formula	space group	case	method	atomic volume [Å³/atom]
Cs$_{2}$TiCl$_{3}$Br$_{3}$	R3m	-	PET-OMAD-S (machine-learned potential)	31.5
HfSSe	P2/m	+3% (100) biaxial strain	PBE+D3(BJ)	24.0
Hg$_{2}$STe	P4/mmm	under 3 GPa	CHGNet 0.3.0 (machine-learned potential)	25.0
wurtzite magnesium selenide	-	-	r2SCAN	26.2